Task: estimate the HSE12 result for the (0 1 0) surface of tin bismuth selenide Sn5BiSe6 in C2/m (6.2 Å film) (remark: doubtful).
Answer: work function Φ 4.06 eV

Task: estimate the hybrid DFT (HSE06) result for a neutral vacancy on the O sublattice in potassium silver oxide KAgO2 in Pmmm (32-atom cell).
Answer: computed largest eigenvalue gap in the neighborhood of the Fermi level 1.342 eV and computed occupied-unoccupied gap 1.342 eV

Q: What does DFT-PBEsol give for substitutional Na on the Ca site in calcium ruthenium oxide CaRuO3 in P6_322 (1 in 6)?
A: The ΔE_sub is 3.23 eV.

Task: estimate the AM05 result for a neutral Mn vacancy in MnTi2O4 in I41/amd (28-atom cell).
Answer: density of states within about 0.4 eV of the Fermi energy 0.500 states/eV per atom, spin polarization near the Fermi level -21.44 %, total spin magnetic moment of the cell 12.82 Bohr magnetons and maximum local spin moment 4.200 Bohr magnetons

Task: estimate the DFT-PBEsol result for the molybdenum gallium boride Mo3GaB3 in Imm2.
Answer: computed E_g 0.00 eV

Q: What does DFT (r2SCAN) give for Cu2SiSe3 in Cm?
A: The computed E_g is 0.00 eV.

Task: estimate the r²SCAN+D3(BJ)-ATM result for an isolated sheet of Hf4SSe6Te in Cm (2 layers).
Answer: electron affinity (EA) 4.93 eV

Task: estimate the hybrid DFT (HSE06) result for the (1 1 0) surface of zirconium gallium nitride Zr3GaN in Cmcm (9.7 Å film).
Answer: density of states within about 0.2 eV of the Fermi energy 0.565 states/eV per atom

Task: estimate the optB86b-vdW result for a neutral Mg vacancy (site 1 of 2) in Mg4ZrNb3N8 in R-3m (32-atom cell, from the pure elements) (remark: doubtful: it includes the strain energy of another functional's geometry).
Answer: energy of formation 3.22 eV

Task: estimate the PBEsol+DMFT result for a neutral vacancy on the Fe sublattice (site 1 of 6) in iron zinc germanide Fe14ZnGe in Cmmm (32-atom cell).
Answer: maximum dynamically screened moment of a d shell in the paramagnetic state 2.183 Bohr magnetons and max. instantaneous d moment 2.543 Bohr magnetons

Q: What does vdW-DF2 give for a neutral interstitial O atom in intermetallic Nb3Cu in P4/nmm (32-atom cell)?
A: The density of states within about 0.4 eV of the Fermi energy is 0.786 states/eV per atom.

Q: What does mTASK give for the cadmium mercury zinc selenide CdHgZn2Se4 in Pm (remark: doubtful)?
A: The m_h* (harmonic average over directions) is 0.336 m_0.

Q: What does DFT-PBEsol give for neutral Au on the Si site in vanadium gold silicide V6AuSi in Pm-3 (32-atom cell, from the pure elements)?
A: The energy of formation is 0.96 eV.

Task: estimate the rev-vdW-DF2 result for a neutral vacancy on the Si sublattice (site 1 of 2) in TiMo2Si2C5 in R3m (40-atom cell, from the pure elements) (remark: doubtful: it includes the strain energy of another functional's geometry).
Answer: energy of formation 5.73 eV

Q: What does r²SCAN+rVV10 give for a (11-20)-oriented intermetallic HfPdNiAl surface in P-3m1 (10.4 Å film)?
A: The E_surf is 2.29 J/m2.

Q: What does DFT (r2SCAN) give for the (0 1 0) surface of barium vanadium oxide BaV2O6 in P2_1/c (10.6 Å film)?
A: The E_surf is 0.63 J/m2.